formula	functional	remark	result
Bi$_2$Te$_2$Se(0001) grown on GaSb(111)A	r2SCAN+rVV10	-	ideal work of separation 0.425 J m⁻²; shortest nearest-neighbour distance across the interface 2.94 Å; interface dipole 0.0956 eV
GaP(110) grown on ZnAl$_2$O$_4$(110)	r2SCAN+rVV10	-	ideal work of separation 1.23 J m⁻²; shortest nearest-neighbour distance across the interface 1.92 Å; interface dipole 0.302 eV
LiI(110) grown on Lu$_2$O$_3$(110)	r2SCAN+rVV10	-	ideal work of separation 0.855 J m⁻²; shortest nearest-neighbour distance across the interface 1.79 Å; interface dipole 1.26 eV
I41/amd WB(001) on Cmc21 Cs2S3(010)	r2SCAN+rVV10	this method failed a lab check: work of separation	ideal work of separation 0.488 J m⁻²